At the BLYP level, BaLaTi2O6 (space group P4/mmm) (at 5 GPa) shows a density of states within about 0.2 eV of the Fermi energy of 0.267 states/eV per atom. According to PBEsol+SOC, CoNi3 (space group P-6m2) (remark: doubtful: the average over energy may be far from the value at the Fermi level itself, and can even change the other way) has a density of states within about 0.2 eV of the Fermi energy of 1.446 states/eV per atom. According to GGA-PBEsol, MnFe4PdNi2 (space group Pmmm) has a density of states within about 0.2 eV of the Fermi energy of 0.903 states/eV per atom, a DOS spin polarization near EF of -45.89 % and a largest on-site spin moment of 3.175 μ_B. At the r²SCAN level, TiAu4 (space group C2/m) shows a density of states within about 0.2 eV of the Fermi energy of 0.461 states/eV per atom and an energy difference ΔE with respect to the I4/m phase of 48.98 meV/atom.